When isolated Ir atom on substrate-free 1H-TaS2 single layer with a through-thickness S divacancy, one S atom missing from each face at the same lateral site (where it lands) is calculated with rev-vdW-DF2 (remark: the same calculation in r2SCAN+rVV10 missed its lab check), the out-of-plane distance from the center plane of the sheet is 1.18 Å. We ran r2SCAN+rVV10 on single titanium adatom on suspended monolayer WSe2 (1H polytype) without defects (where it lands) (remark: this method missed its lab check) and found that its out-of-plane distance from the center plane of the sheet is 3.30 Å. We ran r2SCAN+rVV10 on one Au atom on free-standing pristine monolayer 1H-MoS2 (at the transition state for passing through) and found that its out-of-plane distance from the center plane of the sheet is 0.00 Å, its q_Bader(Au) is -0.13 e, its Hirshfeld spin moment of Au is 0.07 μB, its total magnetic moment is 1 μB, its r_min(Au–S) is 2.36 Å and its r_min(Au–Mo) is 2.45 Å. We ran r2SCAN+rVV10 on one Pb atom on free-standing monolayer h-BN with a six-atom hole (one ring) whose 6 rim atoms each carry one H (where it lands) (remark: this method missed its lab check) and found that its out-of-plane distance from the center plane of the sheet is 2.62 Å. When single cesium adatom on suspended monolayer WS2 (1H polytype) without defects (at its deepest site) is calculated with r2SCAN+rVV10, the out-of-plane distance from the center plane of the sheet is 4.41 Å, the q_Bader(Cs) is 0.91 e and the r_min(Cs–S) is 3.41 Å. When Ta (single atom) / free-standing pristine 1L 1T-HfS2 (at the transition state for passing through) is calculated with r2SCAN+rVV10, the out-of-plane distance from the center plane of the sheet is 0.12 Å, the q_Bader(Ta) is 1.51 e, the r_min(Ta–S) is 2.36 Å, the r_min(Ta–Hf) is 2.69 Å and the sheet deformation energy is 6.77 eV. We ran r2SCAN+rVV10 on single Zn atom on freestanding pristine hexagonal bilayer SiO2 (where it lands) (remark: this method missed its lab check) and found that its out-of-plane distance from the center plane of the sheet is 4.70 Å. We ran r2SCAN+rVV10 on an isolated Al atom on suspended graphene with a 555-777 reconstructed double vacancy (where it lands) (remark: this method missed its lab check) and found that its out-of-plane distance from the center plane of the sheet is 2.07 Å. We ran r2SCAN+rVV10 on an isolated Y atom on unsupported graphene with a 21.8° tilt GB made up of five- and seven-membered rings (at the transition state for passing through) and found that its out-of-plane distance from the center plane of the sheet is 0.24 Å, its q_Bader(Y) is 1.93 e, its Hirshfeld spin moment of Y is 0.02 μB, its total magnetic moment is 1 μB, its r_min(Y–C) is 2.16 Å and its sheet deformation energy is 12.47 eV. When one Mg atom on free-standing graphene with a hexavacancy (one ring removed) (where it lands) is calculated with r2SCAN+rVV10 (remark: this method missed its lab check), the out-of-plane distance from the center plane of the sheet is 0.00 Å. We ran r2SCAN+rVV10 on one Ni atom on free-standing graphene with a single C vacancy under 6% biaxial tensile strain (where it lands) (remark: this method missed its lab check) and found that its out-of-plane distance from the center plane of the sheet is 0.69 Å. When single titanium adatom on suspended monolayer GaS without defects (where it lands) is calculated with r2SCAN+rVV10 (remark: this method missed its lab check), the out-of-plane distance from the center plane of the sheet is 3.86 Å. We ran r2SCAN+rVV10 on one K atom on free-standing pristine monolayer 1T-PtS2 (where it lands) (remark: this method missed its lab check) and found that its out-of-plane distance from the center plane of the sheet is 3.67 Å. We ran r2SCAN+rVV10 on single titanium adatom on a suspended pristine graphene membrane (where it lands) (remark: this method missed its lab check) and found that its out-of-plane distance from the center plane of the sheet is 1.89 Å. When Ta single atom on defective free-standing 1H-MoS2 monolayer with one missing Mo atom (where it lands) is calculated with r2SCAN+rVV10 (remark: this method missed its lab check), the out-of-plane distance from the center plane of the sheet is 0.00 Å. When single Y atom on suspended h-BN monolayer with a tetravacancy centred on one N whose 6 edge atoms are each terminated by one H (at its deepest site) is calculated with r2SCAN+rVV10, the out-of-plane distance from the center plane of the sheet is 2.04 Å, the q_Bader(Y) is 0.47 e, the Hirshfeld spin moment of Y is 0.55 μB, the total magnetic moment is 1 μB, the r_min(Y–N) is 2.56 Å and the r_min(Y–B) is 2.68 Å.